DFT results

Within r²SCAN, monoclinic Be2 P3 Sb1 Si2 (C2, no. 5) is found to have a density of 3.26 g/cm³, an energy above competing phases of 62 meV/atom and a cohesive energy of 3.98 eV/atom. Within r²SCAN, a neutral S vacancy in orthorhombic ordered AgTe0.5S0.5 (Cmc2_1, no. 36) is found to have a change of the net moment by a vacancy of 0.00 μB. Within r2SCANh, tetragonal Hg4 Mg7 Pb1 S16 Zn4 (I-4, no. 82) is found to have a calculated band gap of 1.41 eV. monoclinic Ca2 S5 Sb2 (P2_1/c, no. 14) was studied in a fit to the RPA's screening (on r2SCAN's bands), where its inverse range of the screening equals 1.22 Å⁻¹. orthorhombic N4 W1 Zn3 (Pmn2_1, no. 31) was studied in DD-r2SCANH with spin-orbit coupling, where its excess of the least direct gap over the band gap by DD-r2SCANH equals 0.15 eV. Within PET-MAD, the (0001) surface of trigonal Ca1 Ge2 Ni2 Y1 (P-3m1, no. 164) is found to have an adsorption energy of whole NH3 by a learned potential, which relaxed the structures of -0.64 eV. ThAl12 (I4/mmm) was studied in r²SCAN, where its adsorption energy of O by r2SCAN equals -2.05 eV. rhombohedral In4 P4 S1 Zn1 (R3m, no. 160) was studied in HSE06, where its calculated band gap equals 1.34 eV. Within r2SCAN+U, monoclinic Ca2 O5 W1 (P2_1/c, no. 14) is found to have a net magnetic moment of 0.00 μB/atom. Cr47C48S (P-62m) was studied in PBEsol, where its density equals 6.54 g/cm³, its energy above competing phases equals 118 meV/atom and its states at Fermi level equals 0.33 per eV per atom. Within r2SCAN+rVV10, orthorhombic Cu3 Se2 Ta1 Te2 (Cmm2, no. 35) is found to have a net magnetic moment of 0.00 μB/atom. Within r²SCAN, cristobalite-type BPO4 (I-4) is found to have a formation energy of -2.48 eV/atom. Within r²SCAN, monoclinic As1 Ca4 Cl5 (C2/m, no. 12) is found to have a volume of 28.1 Å³/atom. Nb on C's site in rhombohedral C60 polymer (C) (R-3m) was studied in r2SCAN+rVV10, against HSE06's band edges, where its defect's donor level, below the conduction-band bottom equals 0.79 eV and its defect's deepest level, from the nearer band edge equals 0.52 eV. Within r²SCAN, triclinic La17 O36 Ru1 Sn6 (P1, no. 1) is found to have a volume of 17.4 Å³/atom. monoclinic Au2 Hg1 Pd8 (C2/m, no. 12) was studied in r²SCAN, where its formation energy equals -0.10 eV/atom. cubic As1 Pd1 S1 (P2_13, no. 198) was studied in r2SCAN+rVV10, where its elongation of the equilibrium shape equals 1, its flatness of the equilibrium shape equals 1, its mean surface energy of the equilibrium shape equals 0.708 J/m² and its formation energy of a 5 nm particle equals -0.311 eV per atom. Within r²SCAN, the (001) surface of orthorhombic Cd1 Pt1 Sc1 (Cmcm, no. 63) is found to have a surface energy of 1.19 J/m2. Within HSE06, orthorhombic Ba2 O4 Th1 (Pbam, no. 55) is found to have a calculated least direct gap of 4.69 eV and a calculated band gap with spin-orbit coupling of 4.30 eV. Within r2SCAN+rVV10, the (101) surface of monoclinic As1 Cd2 Ge2 P3 (C2, no. 5) is found to have a surface energy of 0.84 J/m2. tetragonal Cd11 Mg4 Te16 Zn1 (I-42m, no. 121) was studied in HSEsol, where its formation energy equals -0.66 eV/atom. Within DD-r2SCANH with spin-orbit coupling, wurtz-stannite Cu2ZnSiS4 is found to have an excess of the least direct gap over the band gap by DD-r2SCANH of 0.00 eV. The (210) surface of DyAl (Pm-3m) was studied in r²SCAN, where its surface energy equals 1.39 J/m2. Ag7FeCr8Zr8S32 (Fmm2) was studied in r²SCAN, where its density equals 4.33 g/cm³, its energy above competing phases equals 21 meV/atom, its cohesive energy equals 4.63 eV/atom and its states at Fermi level equals 0.14 per eV per atom.